[BEEF-vdW] Mg2YAu (space group Cmcm, #63), (010) surface, film 15.2 angstroms in thickness: DOS near E_F (about ±0.2 eV) = 0.630 states/eV per atom
[DFT-HSE06] SrRuGa (space group P4/nmm, #129), (101) surface, film 7.5 angstroms in thickness (remark: doubtful): DOS near E_F (about ±0.2 eV) = 0.269 states/eV per atom
[DFT-HSE06] LaFeSi3 (space group I4mm), (100) surface, 8.3 Å film: DOS near E_F (about ±0.2 eV) = 0.368 states/eV per atom
[GAM] V8Co (space group I4/mmm): DOS near E_F (about ±0.2 eV) = 1.229 states/eV per atom